Simulation summary

r2SCAN+D3(BJ) gives CdMg2S4Zn (I-42m) a hole mass (harmonic mean over directions) of 0.546 m_e.
r2SCAN+rVV10 predicts that delta′-NNb (P63/mmc) has a density of states within about 0.4 eV of the Fermi level of 0.205 states/eV per atom.
PBEsol gives Ga2SSeTe2Zn (P1) (+1.6% biaxial strain in the (100) plane) a calculated smallest direct gap of 0.927 eV.
r²SCAN gives Al2Y (I4/mmm) a volume of 21.0 Å³/atom.